DFT results

At the r²SCAN level, SrPdSn<sub>2</sub> (Cmcm) shows a σ<sub>abs</sub>/V for a small spherical nanoparticle in water at λ = 400–700 nm of 22 μm²/μm³ and a σ<sub>abs</sub>/V for a small spherical nanoparticle in water at λ = 700–1350 nm of 9.2 μm²/μm³.
At the r²SCAN level, FeRuRhSi (F-43m) shows a σ<sub>abs</sub>/V for a small spherical nanoparticle in water at λ = 400–700 nm of 8.1 μm²/μm³ and a σ<sub>abs</sub>/V for a small spherical nanoparticle in water at λ = 700–1350 nm of 4.0 μm²/μm³.
According to r2SCAN+rVV10, InMo<sub>3</sub>Te<sub>3</sub> (P6<sub>3</sub>/m) has a σ<sub>abs</sub>/V for a small spherical nanoparticle in water at λ = 400–700 nm of 7.2 μm²/μm³ and a σ<sub>abs</sub>/V for a small spherical nanoparticle in water at λ = 700–1350 nm of 1.2 μm²/μm³.
At the r²SCAN level, Ta<sub>3</sub>W<sub>2</sub> (I4/mmm) shows a σ<sub>abs</sub>/V for a small spherical nanoparticle in water at λ = 400–700 nm of 13 μm²/μm³ and a σ<sub>abs</sub>/V for a small spherical nanoparticle in water at λ = 700–1350 nm of 5.9 μm²/μm³.
According to r²SCAN, YCd<sub>3</sub> (Cmcm) has a σ<sub>abs</sub>/V for a small spherical nanoparticle in water at λ = 400–700 nm of 20 μm²/μm³ and a σ<sub>abs</sub>/V for a small spherical nanoparticle in water at λ = 700–1350 nm of 5.0 μm²/μm³.
According to r²SCAN, V<sub>5</sub>Ru<sub>4</sub>Ir (P4/mmm) has a σ<sub>abs</sub>/V for a small spherical nanoparticle in water at λ = 400–700 nm of 7.0 μm²/μm³ and a σ<sub>abs</sub>/V for a small spherical nanoparticle in water at λ = 700–1350 nm of 3.4 μm²/μm³.
According to r²SCAN, Y<sub>2</sub>Ni<sub>2</sub>Zn<sub>3</sub> (C2/m) has a σ<sub>abs</sub>/V for a small spherical nanoparticle in water at λ = 400–700 nm of 17 μm²/μm³ and a σ<sub>abs</sub>/V for a small spherical nanoparticle in water at λ = 700–1350 nm of 5.3 μm²/μm³.
According to r²SCAN, Ba<sub>3</sub>LaTa<sub>2</sub>O<sub>9</sub> (P-3m1) has a σ<sub>abs</sub>/V for a small spherical nanoparticle in water at λ = 400–700 nm of 1.7 μm²/μm³ and a σ<sub>abs</sub>/V for a small spherical nanoparticle in water at λ = 700–1350 nm of 16 μm²/μm³.
According to r²SCAN, gamma-elemental gallium (Cmcm) has a σ<sub>abs</sub>/V for a small spherical nanoparticle in water at λ = 400–700 nm of 4.0 μm²/μm³ and a σ<sub>abs</sub>/V for a small spherical nanoparticle in water at λ = 700–1350 nm of 1.2 μm²/μm³.
According to r²SCAN, Ca2YMg3 (P4/mmm) has a σ<sub>abs</sub>/V for a small spherical nanoparticle in water at λ = 400–700 nm of 28 μm²/μm³ and a σ<sub>abs</sub>/V for a small spherical nanoparticle in water at λ = 700–1350 nm of 8.1 μm²/μm³.
According to r²SCAN, LiHf<sub>2</sub>Al<sub>9</sub> (P4/mmm) has a σ<sub>abs</sub>/V for a small spherical nanoparticle in water at λ = 400–700 nm of 10 μm²/μm³ and a σ<sub>abs</sub>/V for a small spherical nanoparticle in water at λ = 700–1350 nm of 4.2 μm²/μm³.
At the r²SCAN level, Ca3Zn9Al2 (Immm) shows a σ<sub>abs</sub>/V for a small spherical nanoparticle in water at λ = 400–700 nm of 14 μm²/μm³ and a σ<sub>abs</sub>/V for a small spherical nanoparticle in water at λ = 700–1350 nm of 3.7 μm²/μm³.
At the r²SCAN level, Ca<sub>3</sub>CuAl<sub>3</sub>Sn<sub>2</sub> (P-62m) shows a σ<sub>abs</sub>/V for a small spherical nanoparticle in water at λ = 400–700 nm of 16 μm²/μm³ and a σ<sub>abs</sub>/V for a small spherical nanoparticle in water at λ = 700–1350 nm of 4.3 μm²/μm³.
According to r²SCAN, Ag<sub>2</sub>GaBi (R-3m) has a σ<sub>abs</sub>/V for a small spherical nanoparticle in water at λ = 400–700 nm of 17 μm²/μm³ and a σ<sub>abs</sub>/V for a small spherical nanoparticle in water at λ = 700–1350 nm of 3.0 μm²/μm³.
At the r²SCAN level, BaZn4Sn12 (Im-3) shows a σ<sub>abs</sub>/V for a small spherical nanoparticle in water at λ = 400–700 nm of 11 μm²/μm³ and a σ<sub>abs</sub>/V for a small spherical nanoparticle in water at λ = 700–1350 nm of 2.9 μm²/μm³.
According to r2SCAN+rVV10, Ba2Hg (I4/mmm) has a σ<sub>abs</sub>/V for a small spherical nanoparticle in water at λ = 400–700 nm of 40 μm²/μm³ and a σ<sub>abs</sub>/V for a small spherical nanoparticle in water at λ = 700–1350 nm of 7.6 μm²/μm³.